Computed values

Task: estimate the GGA-PBEsol result for NbTa2Mo intermetallic [Fm-3m, no. 225] (remark: doubtful: two programs disagree under PBEsol).
Answer: electron-phonon mass enhancement parameter λ 0.655

Q: What does r²SCAN give for Sr2ZrAlO6 [Fm-3m]?
A: The electron-phonon mass enhancement parameter λ is 0.151 and the electron MFP at room temperature is 6.757 nm.

Task: estimate the r²SCAN result for TaNb2Si6 [C222].
Answer: electron-phonon mass enhancement parameter λ 0.379 and electron MFP at room temperature 7.876 nm

Q: What does r²SCAN give for Ti2NbAl5 intermetallic [Pmm2, no. 25]?
A: The electron-phonon mass enhancement parameter λ is 0.253 and the electron MFP at room temperature is 9.698 nm.

Task: estimate the r²SCAN result for Sc4GaPS2 [P2/m, no. 10].
Answer: electron-phonon mass enhancement parameter λ 0.180 and electron MFP at room temperature 12.68 nm

In experiments on K (Im-3m), the electron–phonon coupling constant is 0.13 (recommended thermodynamic lambda).
Task: estimate the GGA-PBEsol result for body-centered cubic potassium.
Answer: electron-phonon mass enhancement parameter λ 0.133 and electron MFP at room temperature 36.80 nm

Q: What does r²SCAN give for TiW2CN2 [Cm, no. 8] (remark: doubtful)?
A: The electron-phonon mass enhancement parameter λ is 0.067 and the electron MFP at room temperature is 40.72 nm.

Task: estimate the r²SCAN result for PtAg2Cu intermetallic [Cmmm, no. 65].
Answer: electron-phonon mass enhancement parameter λ 0.155 and electron MFP at room temperature 29.27 nm